α-cristobalite SiO2(101) with 4.9 single silanols per nm², C atom (in a molecule with no bond to the surface; bonded to 3 H and C) of intact adsorbed RuCpEt(CO)2, coverage 0.61 per nm² | r²SCAN ΔSCF on r²SCAN+rVV10 geometries (remark: its lab check passed, but had no case like this) | core-level C 1s binding energy (from the vacuum level of the adsorbate-free surface, calibrated to one measured line): 290.35 eV
bare β-Si3N4(0001), C atom (bonded to 3 H and C; 2.0 Å above the adsorbate-free surface's top heavy atom; one of 2 alike) of intact adsorbed AlEt3, coverage 0.67 per nm² | r²SCAN ΔSCF on r²SCAN+rVV10 geometries (remark: its lab check passed, but had no case like this; the surface is metastable, as it has a lower form; at best metastable, as a reacted form is lower) | core-level C 1s binding energy (from the vacuum level of the adsorbate-free surface, calibrated to one measured line): 290.88 eV